DFT results

We ran r²SCAN on orthorhombic SnCdCu2Se2S2 (Fmm2) and found that its magnetic moment per atom is 0.00 μB/atom.
When triclinic ZrCu24Ba7O32 (P1) is calculated with GGA-PBEsol, the average volume per atom is 14.2 Å³ per atom.
When Sr2SeS (R-3m) is calculated with a fit to the RPA's screening (on r2SCAN's bands), the screening wavenumber is 1.23 Å⁻¹.
We ran r2SCAN+rVV10 on BaGaAlSe4 (P4/nbm) and found that its smallest splitting between the lowest and next conduction bands near the conduction band minimum is 1.75 eV, its lightest principal electron mass is 0.24 m0, its largest principal value of the conduction-band effective mass tensor is 0.43 m0, its splitting between the spin-up and spin-down conduction band minima is 0.00 eV, its interband spacing to the next-higher band at the electron band edge is 1.95 eV and its smallest energy separation to the next band among states near the valence band maximum is 0.00 eV.
When monoclinic Bi2Pd3Sr (C2/m) is calculated with r²SCAN, the shear modulus G is 18 GPa and the E-modulus is 51 GPa.
We ran r²SCAN on the orthorhombic Ti2HfN2(103) surface (Immm) and found that its specific surface energy is 1.82 J m-2.
When the bulk Janus 2H-MoSeS(11-20) surface is calculated with r2SCAN+rVV10, the specific surface energy is 1.54 J m-2.
We ran r²SCAN on PrNi3Sb2 (C2/m) (remark: 4f moments left out; the magnetic order is undecided) and found that its maximum atomic magnetic moment μ_max is 0.19 μB, its magnetization is 0.02 T, its magnitude of the spin polarisation P at the Fermi energy is 19 % and its magnetic energy difference ΔE = E_other − EFM (lowest-energy other order) is -1 meV per magnetic atom.
When rhombohedral Sc4S (R-3m) is calculated with r2SCAN+rVV10, the shear modulus G is 37 GPa and the E-modulus is 93 GPa.
We ran r²SCAN on a dilute Ga impurity in orthorhombic Ti3B4 (Immm) and found that its enthalpy of solution of Ga is 1.18 eV, its solution energy of Ga at the solubility limit is 2.15 eV and its ΔV_rel(Ga) is 10.8 Å³.
When the cubic TaGe(110) surface (P2_13) is calculated with r²SCAN, the meta-GGA (r2SCAN) adsorption energy for *H is -0.907 eV.
We ran rev-vdW-DF2 on orthorhombic Y3C (Immm) and found that its magnetic moment per atom is 0.00 μB/atom.
We ran r²SCAN on rhombohedral Ga8Ti12SiN3 (R32) (no spin) and found that its ρ is 5.88 g cm⁻³, its cohesive energy Ec is 4.92 eV atom⁻¹ and its total DOS at the Fermi energy is 0.756 per eV per atom.
We ran r²SCAN on Li3BS3 (Pnma) and found that its ρ is 1.68 g cm⁻³, its signed distance to the hull of all other phases (positive above) is -6 meV/atom and its cohesive energy Ec is 4.01 eV atom⁻¹.
We ran GGA-PBEsol on the monoclinic Y4Se3S2(001) surface (C2/m) and found that its vacuum work function is 3.69 eV.
We ran r²SCAN on triclinic FeSi4P4 (P1) and found that its ρ is 3.39 g cm⁻³, its signed distance to the hull of all other phases (positive above) is -24 meV/atom and its cohesive energy Ec is 4.36 eV atom⁻¹.